Simulation summary

Task: estimate the RPBE//rev-vdW-DF2 result for the reaction Rh(acac)(cod)* → Rh(cod)* + acac* on Rh(211) precovered with 7.9 O per nm² (1.78 nm² cell, acac: acetylacetonate, cod: 1,5-cyclooctadiene) (remark: any barrier to entering the layer is left out; only an estimate, as no saddle converged).
Answer: saddle-point energy with respect to the gaseous reactant 1.21 eV

Task: estimate the r2SCAN+rVV10//rev-vdW-DF2 result for HCOOH(ads) → COOH(ads) + H(ads) on Ru(0001) at a Cl precoverage of 5.9 nm⁻² (cell cross-section 1.02 nm^2) (remark: the same calculation in rev-vdW-DF2 missed its lab check on clean surfaces' barriers; any barrier to entering the layer is left out).
Answer: saddle-point energy with respect to the gaseous reactant -0.27 eV

Q: What does rev-vdW-DF2 give for the surface reaction Zn(C2H5)2* → Zn(C2H5)* + C2H5* on the (111) facet of Ir precovered with 3.1 acac nm⁻² (1.61 nm² cell, acac: acetylacetonate) (remark: this method missed its lab check on clean surfaces' barriers; the layer has a lower arrangement that the search missed; the layer rearranges into a higher form than its reference, and a lower one may exist; the search may have missed a lower arrangement of the layer; getting through the layer probably has a higher barrier)?
A: The saddle-point energy with respect to the gaseous reactant is 0.05 eV.

Task: estimate the r2SCAN+rVV10//rev-vdW-DF2 result for MoOF4(ads) → MoOF3(ads) + F(ads) on Mo(110) at an O precoverage of 10.7 nm⁻² (cell cross-section 1.12 nm^2) (remark: the same calculation in rev-vdW-DF2 missed its lab check on clean surfaces' barriers; the layer has a lower arrangement that the search missed; the layer rearranges into a higher form than its reference, and a lower one may exist).
Answer: saddle-point energy with respect to the gaseous reactant -1.70 eV and ΔETS relative to the clean surface (gas-phase reference for both) 2.41 eV